Calculated properties

crystal & case & method & net spin on all the Li atoms [electrons] & net spin on all the Mg atoms [electrons] & net spin on all the N atoms [electrons] & net spin on all the O atoms [electrons] \\
\hline
periclase (magnesium oxide) & nitrogen replacing oxygen complexed with lithium replacing magnesium, net charge +3, electron spin 1/2, roughly Cs local symmetry & hybrid DFT (HSE06) & 0.03 & 0.02 & 0.59 & 0.36 \\